r2SCAN+rVV10 gives F2 adsorbed on Si(100)-(2×1), with one Cl on each dimer atom (coverage 0.85 per nm², intact) (remark: at best metastable, as a reacted form is lower in r2SCAN+rVV10) a minimum nonbonded F(ads)···Cl(surf) distance of 2.76 Å and a largest F-F bond length change upon adsorption of 0.017 Å.